DFT results

r²SCAN on HSE06 geometries gives a complex of a native oxygen interstitial and a titanium substitutional on hafnium in o-hafnium oxide (space group Pca21, #29) (charge -1, spin 1/2, about C1 symmetry, nucleus: Hf with 8 O at 2.08 to 2.46 Å, 2.09 Å from the atom with the most spin) (remark: this charge is never the stable one; the electron may be partly the host's own; the isotropic part lacks core polarization) an isotropic component of the ¹⁷⁷Hf hyperfine tensor of -22.5 MHz and an axial part (A∥ − A_iso)/2 of the ¹⁷⁷Hf hyperfine tensor of 0.83 MHz.